crystal, space group, case, theory, remark, result
Hf₂NiAl₃, "P6₃/mmc, #194", "neutral v_Ni defect, 36-atom cell", LDA, -, density of states within about 0.4 eV of the Fermi energy 0.850 states/eV per atom
SrAu2Al2, I4/mmm, "(100) surface, 4.3 Å film", r²SCAN+SOC, -, electron work function 3.56 eV
Lu₄Ru₇Ge₆, "Im3̄m, #229", "neutral v_Ru defect (4-fold site), 34-atom cell", HSE, -, density of states within about 0.4 eV of the Fermi energy 0.494 states/eV per atom
TiPd₈, "I4/mmm, #139", -, MACE-MPA-0 (machine-learned potential), -, atomic volume 15.3 Å3/atom
Ti₂WGe₂, "P4/mbm, #127", -, HSE, -, density of states within about 0.2 eV of the Fermi energy 0.266 states/eV per atom
Ca₂MgZn₃, "P6₃/mmc, #194", "Cd_Mg defect, 1 in 6", GGA-PBEsol, -, substitutional energy -0.42 eV
AgSnBi, "I4mm, #107", "(100) slab, 5.0 Å film", LDA, -, surface energy γ 0.63 J m-2
FeAl3Si2, I4cm, "neutral Al vacancy (9-fold site), 24-atom cell, from the pure elements", r²SCAN+rVV10, -, E_form 1.27 eV
Tl₂GeF₆, "P3̄m1, #164", "(112̄0) slab, 5.8 Å film", GGA-PBEsol, -, computed lowest direct bandgap 4.788 eV
ScTeI, -, "S_Te defect in a sheet, 1 in 12", HISS, -, computed widest band gap in the vicinity of the Fermi level 2.030 eV; computed energy gap between occupied and unoccupied states 2.030 eV
SbAsTe₃, "Pnma, #62", "Si_As defect, 1 in 8", LDA, -, computed energy gap between occupied and unoccupied states 0.000 eV
Cr₅Co, "Cmmm, #65", -, MACE-MPA-0 (machine-learned potential), -, atomic volume 11.6 Å3/atom
BaFe2Si2, I4/mmm, "(100) surface, 8.1 Å film", PET-OMat-S (machine-learned potential), -, surface energy γ 0.96 J m-2
CaMn₂NAs, "Cmcm, #63", "neutral v_Ca defect, 30-atom cell", r²SCAN+rVV10, "doubtful: the moment doesn't fit the electron count, so bands are partly filled on this k-mesh", net magnetic moment of the simulation cell (spin only) 0.760 μ_B; largest atomic spin magnetic moment 3.285 μ_B
Ag₂B₂SSe₃, "C2, #5", -, PBEsol+D3(BJ), -, CBM effective mass 0.26 m0
Rh2CoSn, I4/mmm, "(100) surface, 8.0 Å film", GGA-PBEsol, -, density of states within about 0.2 eV of the Fermi energy 1.445 states/eV per atom; spin polarization ratio near the Fermi energy -52.32 %; largest atomic spin magnetic moment 1.872 μ_B